formula	symmetry	case	theory	result
LiSnVF6	P312	-	r2SCAN meta-GGA	largest atomic spin magnetic moment 1.850 μ_B
N2 O6 Zn1	Pa-3	ε<sub>biax</sub> = -4.5% in the (110) plane	DFT (PBEsol)	directionally averaged hole effective mass (harmonic mean) 2.946 mₑ; E<sub>strained</sub> − E<sub>unstrained</sub> 11.50 meV atom⁻¹; average of the two in-plane principal stresses (tension taken as positive) -3.082 GPa